DFT results

* a free-standing (100) film of 8 cation layers cut from tetragonal (P42/nmc) Hf0.5Zr0.5O2, indexed on a 3.6 × 3.6 × 5.2 Å cell, Hf and Zr in alternate planes, with 3 × (O added as a peroxide) on each face per 37 Å² cell: r²SCAN+rVV10 (remark: not checked against measurements; it may have no barrier to the lower form; only metastable) average bond length d_avg of O coordinated to 3 metal atoms at the surface with higher E_vac 2.06 Å, ⟨q_Bader⟩ of O bound to 3 cations at the higher-E_vac surface -1.28 e, mean bond length of peroxide O bound to 1 cation (at the face with the higher vacuum level) 2.03 Å, mean Bader charge of peroxide O bound to 1 cation (at the face with the higher vacuum level) -0.54 e, mean bond length of peroxide O bound to 2 cations (at the face with the higher vacuum level) 2.17 Å, mean Bader charge of peroxide O bound to 2 cations (at the face with the higher vacuum level) -0.74 e